{"formula": "GeNaSb", "sg": "No. 186", "xc": "PET-OMat-S (machine-learned potential)", "Voigt–Reuss–Hill shear modulus [GPa]": 15.12, "VRH-averaged elastic modulus E [GPa]": 38.36, "C11 [GPa]": 62.12, "C12 [GPa]": 16.36, "C13 [GPa]": 14.35, "C33 [GPa]": 40.01}
{"formula": "MgS2Te2Zn3", "sg": "No. 5", "xc": "MACE-MPA-0 (machine-learned potential)", "Voigt–Reuss–Hill shear modulus [GPa]": 21.28, "VRH-averaged elastic modulus E [GPa]": 55.82, "highest Gamma-point phonon wavenumber of the calculated cell [cm^-1]": 304.1, "enthalpy of mixing ΔH_mix from the I-42d end members Mg2STe and Zn2STe [meV per atom]": 7.789, "ν_VRH": 0.311, "vL (polycrystal) [km/s]": 4.200}
{"formula": "TiTa2Al4", "sg": "I4/mmm", "xc": "EAM (force field)", "Voigt–Reuss–Hill shear modulus [GPa]": 21.92, "VRH-averaged elastic modulus E [GPa]": 61.59, "C11 [GPa]": 114.8, "C12 [GPa]": 107.5, "C13 [GPa]": 84.72, "C33 [GPa]": 202.6}
{"formula": "Al5Nb", "sg": "No. 182", "xc": "PET-MAD-S 1.6 (machine-learned potential)", "Voigt–Reuss–Hill shear modulus [GPa]": 50.02, "VRH-averaged elastic modulus E [GPa]": 130.0, "C11 [GPa]": 152.6, "C12 [GPa]": 87.93, "C13 [GPa]": 67.57, "C33 [GPa]": 225.9}
{"formula": "CsI3Tl2", "sg": "No. 164", "xc": "PET-OMAD-S (machine-learned potential)", "Voigt–Reuss–Hill shear modulus [GPa]": 5.38, "VRH-averaged elastic modulus E [GPa]": 14.36, "C11 [GPa]": 22.18, "C12 [GPa]": 8.26, "C13 [GPa]": 13.19, "C33 [GPa]": 16.23}
{"formula": "Cu4SSe7Sn2Zn2", "sg": "No. 1", "xc": "PET-MAD-S 1.6+D3(BJ) (machine-learned potential)", "Voigt–Reuss–Hill shear modulus [GPa]": 24.25, "VRH-averaged elastic modulus E [GPa]": 64.63, "highest Gamma-point phonon wavenumber of the calculated cell [cm^-1]": 299.7, "enthalpy of mixing ΔH_mix from the Pmn21 end members Cu2ZnSnS4 and Cu2ZnSnSe4 [meV per atom]": 2.542, "ν_VRH": 0.332, "vL (polycrystal) [km/s]": 4.151}
{"formula": "MgScSnZn", "sg": "No. 216", "xc": "PET-OMAD-S (machine-learned potential)", "Voigt–Reuss–Hill shear modulus [GPa]": 10.11, "VRH-averaged elastic modulus E [GPa]": 28.72, "C11 [GPa]": 61.47, "C12 [GPa]": 58.99, "C44 [GPa]": 28.04, "ν_VRH": 0.420}
{"formula": "As3Cd4Cu4P", "sg": "No. 107", "xc": "PET-OMAD-S (machine-learned potential)", "Voigt–Reuss–Hill shear modulus [GPa]": 13.44, "VRH-averaged elastic modulus E [GPa]": 38.28, "C11 [GPa]": 86.55, "C12 [GPa]": 81.18, "C13 [GPa]": 73.23, "C33 [GPa]": 141.5}
{"formula": "Bi2Se2Te", "sg": "No. 71", "xc": "DFT (PBEsol)", "Voigt–Reuss–Hill shear modulus [GPa]": 13.47, "VRH-averaged elastic modulus E [GPa]": 33.99, "ν_VRH": 0.261, "vL (polycrystal) [km/s]": 2.440, "transverse elastic wave velocity in the polycrystal [km/s]": 1.387}
{"formula": "BiCa2Li2Sb", "sg": "No. 187", "xc": "DFT (PBEsol)", "Voigt–Reuss–Hill shear modulus [GPa]": 29.52, "VRH-averaged elastic modulus E [GPa]": 69.82, "C11 [GPa]": 88.61, "C12 [GPa]": 19.03, "C13 [GPa]": 20.87, "C33 [GPa]": 45.81}
{"formula": "WTaRu6", "sg": "P-6m2", "xc": "PET-MAD-S 1.6 (machine-learned potential)", "Voigt–Reuss–Hill shear modulus [GPa]": 97.48, "VRH-averaged elastic modulus E [GPa]": 258.6, "C11 [GPa]": 362.1, "C12 [GPa]": 202.4, "C13 [GPa]": 158.8, "C33 [GPa]": 481.5}
{"formula": "AgZnPO4 (silver zinc phosphate)", "sg": "No. 82", "xc": "PBEsol+U", "Voigt–Reuss–Hill shear modulus [GPa]": 18.38, "VRH-averaged elastic modulus E [GPa]": 51.25, "C11 [GPa]": 106.8, "C12 [GPa]": 64.19, "C13 [GPa]": 73.70}
{"formula": "ordered Sc0.5Al0.5N", "sg": "No. 164", "xc": "DFT (PBEsol)", "Voigt–Reuss–Hill shear modulus [GPa]": 168.4, "VRH-averaged elastic modulus E [GPa]": 406.6, "C11 [GPa]": 466.5, "C12 [GPa]": 129.2, "C13 [GPa]": 90.27}
{"formula": "Ru2VZr", "sg": "No. 123", "xc": "MACE-MPA-0 (machine-learned potential)", "Voigt–Reuss–Hill shear modulus [GPa]": 71.82, "VRH-averaged elastic modulus E [GPa]": 192.2, "C11 [GPa]": 292.7, "C12 [GPa]": 164.4, "C13 [GPa]": 152.2, "C33 [GPa]": 262.3}
{"formula": "As2Cl2O6Ti", "sg": "No. 147", "xc": "rVV10", "Voigt–Reuss–Hill shear modulus [GPa]": 14.22, "VRH-averaged elastic modulus E [GPa]": 32.29, "C11 [GPa]": 55.43, "C12 [GPa]": -1.26, "C13 [GPa]": 5.69}
{"formula": "AgSnZn", "sg": "No. 216", "xc": "PET-OMAD-S (machine-learned potential)", "Voigt–Reuss–Hill shear modulus [GPa]": 10.78, "VRH-averaged elastic modulus E [GPa]": 30.81, "C11 [GPa]": 79.45, "C12 [GPa]": 68.47, "C44 [GPa]": 16.89, "ν_VRH": 0.429}